Calculated properties

crystal, symmetry, functional, result
BaB4O7, Pnma, an estimate of Ce³⁺'s light (r2SCAN+U ΔSCF and a learned potential's force constants), estimated Stokes shift of the Ce³⁺ emission 0.18 eV; predicted full width at half maximum of each of the two Ce³⁺ emission sub-bands at 300 K 182 meV
CaNbN2, R-3m, DFT (PBEsol), atomic volume 11.8 A^3/atom